DFT results

Task: estimate the harmonic transition-state theory on optB88-vdW//rev-vdW-DF2 result for the loss of one I atom from adsorbed MoI4 to the Mo(110) surface, leaving MoI3* and I*, at a C2H5 precoverage of 3.6 per nm² (1.12 nm² cell) (remark: the same calculation in rev-vdW-DF2 missed its lab check on clean surfaces' barriers; the barrier may be too high, as the path starts above the reactants' lowest state; the saddle has no imaginary mode on a rigid slab; the layer rearranges into a higher form than its reference, and a lower one may exist; may be too fast, as any rise to the separated fragments isn't counted).
Answer: log10 of the reaction probability per collision from the gas (300 °C, if the layer doesn't block it) 0.0